First-principles data

1. [Ag(NH2OH)(OH)] in water, linear, singlet, ligand bound by 1 amine N, protonated at O on N; ligand, in any protonation state: hydroxylamine: ωB97M-V/SMD//B3LYP-D4 with no outer waters Wiberg bond order from Ag to the ligand's amine N 0.27, Wiberg bond order from Ag to hydroxide 0.33